{"formula": "alpha-quartz silica", "case": "oxygen divacancy, spin-1/2 center with charge -1 and roughly C2 symmetry", "xc": "r2SCAN on HSE06 geometries", "total net spin on oxygen atoms [electrons]": 0.25, "total net spin on silicon atoms [electrons]": 0.75}